{"formula": "Cs2CaTa6Cl18", "sg": "R-3", "xc": "r2SCAN meta-GGA", "computed band gap [eV]": 1.55}
{"formula": "zinc beryllium selenide ZnBeSe2", "sg": "P3m1, trigonal", "xc": "HSE06 hybrid DFT", "computed band gap [eV]": 3.37}
{"formula": "lithium nickel neptunium oxide Li2NiNpO6", "sg": "P1, triclinic", "xc": "HSE06 hybrid DFT", "computed band gap [eV]": 1.70}
{"formula": "Cs6NiSi2S8", "sg": "P-1, triclinic", "xc": "HSE06 hybrid DFT", "computed band gap [eV]": 3.09}
{"formula": "C7H15B10N", "sg": "P-1, triclinic", "xc": "HSE06 hybrid DFT", "computed band gap [eV]": 5.29}
{"formula": "intermetallic La2RhPtZn4", "sg": "Amm2, orthorhombic", "xc": "r2SCAN meta-GGA", "computed band gap [eV]": 0.00}
{"formula": "intermetallic SrAu3In3", "sg": "Pmmn, orthorhombic", "xc": "r2SCAN meta-GGA", "computed band gap [eV]": 0.00}
{"formula": "C14H10FNO2", "sg": "P2_1, monoclinic", "xc": "HSE06 hybrid DFT", "computed band gap [eV]": 3.48}
{"formula": "strontium manganese germanide SrMnGe", "sg": "P4/nmm, tetragonal", "xc": "HSE06 hybrid DFT", "computed band gap [eV]": 0.26}
{"formula": "Ag5VS4Cl2", "sg": "Amm2, orthorhombic", "xc": "HSE06 hybrid DFT", "computed band gap [eV]": 1.25}
{"formula": "sodium lithium beryllium hydride Na3LiBe2H8", "sg": "P-3m1, trigonal", "xc": "HSE06 hybrid DFT", "computed band gap [eV]": 5.82}
{"formula": "intermetallic Cu2AgAu4", "sg": "Pbam, orthorhombic", "xc": "r2SCAN meta-GGA", "computed band gap [eV]": 0.00}